Computed values

| crystal | theory | remark | result |
|---|---|---|---|
| individual P atom on the (111) surface of Ag | transition-state theory on r2SCAN+rVV10 | this method missed its lab check on barriers; only a scale, as the barrier is under 3 kT | jump rate per path along the easiest diffusion direction at 250 °C 2.6e+11 s⁻¹; jump rate per path along the easiest diffusion direction at 400 °C 4.9e+11 s⁻¹ |
| individual Cr atom on the (111) surface of Rh | transition-state theory on r2SCAN+rVV10 with PBEsol's prefactor | this method missed its lab check on barriers; functionals disagree on its spin; the slab's magnetism may be an artefact; only a scale, as the barrier is under 3 kT | jump rate per path along the easiest diffusion direction at 250 °C 2.7e+11 s⁻¹; jump rate per path along the easiest diffusion direction at 400 °C 4.5e+11 s⁻¹ |
| individual Re atom on the (0001) surface of Hf | transition-state theory on r2SCAN+rVV10 with PBEsol's prefactor | this method missed its lab check on barriers; the program warned about an electronic state; the slab's magnetism may be an artefact | jump rate per path along the easiest diffusion direction at 25 °C 5.7e+09 s⁻¹; jump rate per path along the easiest diffusion direction at 100 °C 2e+10 s⁻¹; jump rate per path along the easiest diffusion direction at 250 °C 7.9e+10 s⁻¹ |
| individual Ge atom on an uncovered GaAs(110) substrate | transition-state theory on PBEsol with r2SCAN+rVV10's prefactor | the same calculation in r2SCAN+rVV10 missed its lab check on barriers | jump rate per path along the easiest diffusion direction at 25 °C 460 s⁻¹; jump rate per path along the easiest diffusion direction at 100 °C 39000 s⁻¹; jump rate per path along the easiest diffusion direction at 250 °C 6.3e+06 s⁻¹; jump rate per path along the easiest diffusion direction at 400 °C 1e+08 s⁻¹ |
| a single Zr adatom on bare CoSi2(111), ending in a Si-Co-Si trilayer | transition-state theory on rev-vdW-DF2 with r2SCAN+rVV10's prefactor | the same calculation in r2SCAN+rVV10 missed its lab check on barriers | jump rate per path along the easiest diffusion direction at 25 °C 4.8e-13 s⁻¹; jump rate per path along the easiest diffusion direction at 100 °C 5.1e-08 s⁻¹; jump rate per path along the easiest diffusion direction at 250 °C 0.028 s⁻¹; jump rate per path along the easiest diffusion direction at 400 °C 42 s⁻¹ |
| individual Ti atom on the (10-10) surface of Ru | transition-state theory on PBEsol | the same calculation in r2SCAN+rVV10 missed its lab check on barriers | jump rate per path along the easiest diffusion direction at 25 °C 7.8e+10 s⁻¹; jump rate per path along the easiest diffusion direction at 100 °C 1.7e+11 s⁻¹ |
| a single In adatom on Cu(110) | transition-state theory on RPBE with r2SCAN+rVV10's prefactor | the same calculation in r2SCAN+rVV10 missed its lab check on barriers; only a scale, as the barrier is under 3 kT | jump rate per path along the easiest diffusion direction at 400 °C 1e+11 s⁻¹ |
| a single In adatom on bare WC(0001), ending in W | transition-state theory on RPBE with r2SCAN+rVV10's prefactor | the same calculation in r2SCAN+rVV10 missed its lab check on barriers; only a scale, as the barrier is under 3 kT | jump rate per path along the easiest diffusion direction at 25 °C 4.5e+11 s⁻¹; jump rate per path along the easiest diffusion direction at 100 °C 6.1e+11 s⁻¹; jump rate per path along the easiest diffusion direction at 250 °C 8.6e+11 s⁻¹; jump rate per path along the easiest diffusion direction at 400 °C 1e+12 s⁻¹ |
| individual H atom on the (0001) surface of Re | transition-state theory on RPBE with r2SCAN+rVV10's prefactor | the same calculation in r2SCAN+rVV10 missed its lab check on barriers | jump rate per path along the easiest diffusion direction at 25 °C 1.5e+10 s⁻¹; jump rate per path along the easiest diffusion direction at 100 °C 6.2e+10 s⁻¹; jump rate per path along the easiest diffusion direction at 250 °C 3.1e+11 s⁻¹; jump rate per path along the easiest diffusion direction at 400 °C 7.8e+11 s⁻¹ |
| individual Si atom on the (110) surface of Al | transition-state theory on RPBE with r2SCAN+rVV10's prefactor | the same calculation in r2SCAN+rVV10 missed its lab check on barriers | jump rate per path along the easiest diffusion direction at 25 °C 1.2 s⁻¹; jump rate per path along the easiest diffusion direction at 100 °C 410 s⁻¹; jump rate per path along the easiest diffusion direction at 250 °C 310000 s⁻¹; jump rate per path along the easiest diffusion direction at 400 °C 1.2e+07 s⁻¹ |
| individual Al atom on the (0001) surface of Mg | transition-state theory on r2SCAN+rVV10 | this method missed its lab check on barriers; only a scale, as the barrier is under 3 kT | jump rate per path along the easiest diffusion direction at 25 °C 1.1e+12 s⁻¹; jump rate per path along the easiest diffusion direction at 100 °C 1.3e+12 s⁻¹; jump rate per path along the easiest diffusion direction at 250 °C 1.5e+12 s⁻¹; jump rate per path along the easiest diffusion direction at 400 °C 1.7e+12 s⁻¹ |
| a single H adatom on Pt(100) | transition-state theory on RPBE with r2SCAN+rVV10's prefactor | the same calculation in r2SCAN+rVV10 missed its lab check on barriers | jump rate per path along the easiest diffusion direction at 25 °C 1.7e+10 s⁻¹; jump rate per path along the easiest diffusion direction at 100 °C 7.5e+10 s⁻¹; jump rate per path along the easiest diffusion direction at 250 °C 4.3e+11 s⁻¹; jump rate per path along the easiest diffusion direction at 400 °C 1.1e+12 s⁻¹ |
| single Bi adatom on clean tetragonal W2N(001) (β-Mo2N structure) | transition-state theory on RPBE with rev-vdW-DF2's prefactor | the same calculation in r2SCAN+rVV10 missed its lab check on barriers; the surface is metastable, as it has a lower form | jump rate per path along the easiest diffusion direction at 25 °C 1.5e-12 s⁻¹; jump rate per path along the easiest diffusion direction at 100 °C 1.1e-07 s⁻¹; jump rate per path along the easiest diffusion direction at 250 °C 0.041 s⁻¹; jump rate per path along the easiest diffusion direction at 400 °C 49 s⁻¹ |
| single Ag adatom on Cl-terminated Si(111) (one Cl per surface Si atom) | transition-state theory on PBEsol with r2SCAN+rVV10's prefactor | the same calculation in r2SCAN+rVV10 missed its lab check on barriers | jump rate per path along the easiest diffusion direction at 25 °C 1e+10 s⁻¹; jump rate per path along the easiest diffusion direction at 100 °C 2.9e+10 s⁻¹ |
| single Pt adatom on Ta(110) with both in-plane lattice constants reduced by 3% | transition-state theory on RPBE with r2SCAN+rVV10's prefactor | not checked against measurements | jump rate per path along the easiest diffusion direction at 25 °C 70 s⁻¹; jump rate per path along the easiest diffusion direction at 100 °C 8000 s⁻¹; jump rate per path along the easiest diffusion direction at 250 °C 1.8e+06 s⁻¹; jump rate per path along the easiest diffusion direction at 400 °C 3.5e+07 s⁻¹ |
| isolated Pd adatom on siloxane-terminated α-quartz SiO2(0001) | transition-state theory on rev-vdW-DF2 with r2SCAN+rVV10's prefactor | the same calculation in r2SCAN+rVV10 missed its lab check on barriers; only a scale, as the barrier is under 3 kT | jump rate per path along the easiest diffusion direction at 25 °C 9e+10 s⁻¹; jump rate per path along the easiest diffusion direction at 100 °C 1.5e+11 s⁻¹; jump rate per path along the easiest diffusion direction at 250 °C 2.6e+11 s⁻¹; jump rate per path along the easiest diffusion direction at 400 °C 3.6e+11 s⁻¹ |
| single F adatom supported on a MoSe2 monolayer sheet | transition-state theory on rev-vdW-DF2 with r2SCAN+rVV10's prefactor | the same calculation in r2SCAN+rVV10 missed its lab check on barriers | jump rate per path along the easiest diffusion direction at 25 °C 6.4e+09 s⁻¹; jump rate per path along the easiest diffusion direction at 100 °C 2.6e+10 s⁻¹; jump rate per path along the easiest diffusion direction at 250 °C 1.3e+11 s⁻¹; jump rate per path along the easiest diffusion direction at 400 °C 3.3e+11 s⁻¹ |
| single W adatom on Mo(110) with Ge in a quarter of its top layer | transition-state theory on PBEsol with r2SCAN+rVV10's prefactor | not checked against measurements; the added element's arrangement is assumed | jump rate per path along the easiest diffusion direction at 25 °C 2.7e-06 s⁻¹; jump rate per path along the easiest diffusion direction at 100 °C 0.011 s⁻¹; jump rate per path along the easiest diffusion direction at 250 °C 130 s⁻¹; jump rate per path along the easiest diffusion direction at 400 °C 24000 s⁻¹ |
| lone iron adatom on otherwise adsorbate-free β-Si3N4(0001) | transition-state theory on rev-vdW-DF2 with r2SCAN+rVV10's prefactor | the same calculation in r2SCAN+rVV10 missed its lab check on barriers; the surface is metastable, as it has a lower form | jump rate per path along the easiest diffusion direction at 25 °C 7.2e-17 s⁻¹; jump rate per path along the easiest diffusion direction at 100 °C 4.2e-11 s⁻¹; jump rate per path along the easiest diffusion direction at 250 °C 0.00016 s⁻¹; jump rate per path along the easiest diffusion direction at 400 °C 0.70 s⁻¹ |
| a single B adatom on Pd(111) | transition-state theory on RPBE with PBEsol's prefactor | the same calculation in r2SCAN+rVV10 missed its lab check on barriers; the slab's magnetism may be an artefact | jump rate per path along the easiest diffusion direction at 25 °C 6.9e+07 s⁻¹; jump rate per path along the easiest diffusion direction at 100 °C 7.7e+08 s⁻¹; jump rate per path along the easiest diffusion direction at 250 °C 1.2e+10 s⁻¹; jump rate per path along the easiest diffusion direction at 400 °C 5.7e+10 s⁻¹ |
| a single Pt adatom on Au(111) under 1.5% of biaxial compression | transition-state theory on PBEsol with r2SCAN+rVV10's prefactor | not checked against measurements; only a scale, as the barrier is under 3 kT | jump rate per path along the easiest diffusion direction at 400 °C 2e+11 s⁻¹ |
| single Si adatom on 4H-SiC(0001), with one H on each top Si atom | transition-state theory on rev-vdW-DF2 | the same calculation in r2SCAN+rVV10 missed its lab check on barriers; the adatom is metastable, as it's lower once it enters or rearranges the surface; it has partly or wholly broken a bond of the surface; the prefactor is assumed, and may be tenfold off | jump rate per path along the easiest diffusion direction at 25 °C 3.5e-08 s⁻¹; jump rate per path along the easiest diffusion direction at 100 °C 0.00051 s⁻¹; jump rate per path along the easiest diffusion direction at 250 °C 31 s⁻¹; jump rate per path along the easiest diffusion direction at 400 °C 15000 s⁻¹ |
| a single Ni adatom on monolayer WS2 | transition-state theory on rev-vdW-DF2 with r2SCAN+rVV10's prefactor | the same calculation in r2SCAN+rVV10 missed its lab check on barriers | jump rate per path along the easiest diffusion direction at 25 °C 0.0064 s⁻¹; jump rate per path along the easiest diffusion direction at 100 °C 6.4 s⁻¹; jump rate per path along the easiest diffusion direction at 250 °C 17000 s⁻¹; jump rate per path along the easiest diffusion direction at 400 °C 1.3e+06 s⁻¹ |
| lone phosphorus adatom on otherwise adsorbate-free β-Mo2N(001) | transition-state theory on r2SCAN+rVV10 with rev-vdW-DF2's prefactor | this method missed its lab check on barriers; the slab's magnetism may be an artefact | jump rate per path along the easiest diffusion direction at 25 °C 2.3e-26 s⁻¹; jump rate per path along the easiest diffusion direction at 100 °C 1.2e-18 s⁻¹; jump rate per path along the easiest diffusion direction at 250 °C 7.8e-10 s⁻¹; jump rate per path along the easiest diffusion direction at 400 °C 5.9e-05 s⁻¹ |